DFT results

Q: What does PBEsol give for the ordered Si0.5Ge0.5 (1 0 0) surface (space group No. 119) (hydrogen-terminated film, 5.9 Å thick)?
A: The distance between the film's outermost nuclei other than H is 3.914 Å and the shortest distance between two atoms other than H is 2.346 Å.

Q: What does PBEsol give for the ordered Sn0.5Ge0.5 (11-20) surface (space group No. 156) (hydrogen-terminated film, 6.5 Å thick)?
A: The distance between the film's outermost nuclei other than H is 4.630 Å and the shortest distance between two atoms other than H is 2.452 Å.

Task: estimate the PBEsol result for the hexagonal diamond Si (11-20) surface (hydrogen-terminated film, 9.6 Å thick).
Answer: distance between the film's outermost nuclei other than H 7.620 Å and shortest distance between two atoms other than H 2.343 Å